crystal & theory & remark & standard reduction potential vs SHE [V] \\
\hline
aqueous half-reaction [MoO2F4]²⁻ + e⁻ ⇌ [MoO2F4]³⁻ & PBE0-D3(BJ)/SMD//B3LYP-D4 with 12 explicit outer waters & the method's mean absolute error on like measurements is 0.19 V & -0.42 \\
aqueous half-reaction [MoO(H2O)5]²⁺ + e⁻ ⇌ [Mo(OH)2(H2O)4]⁺ & ωB97M-V/SMD//B3LYP-D4 with 12 explicit outer waters & the method's mean absolute error on like measurements is 0.19 V; a structure keeps a stray imaginary mode & -0.09 \\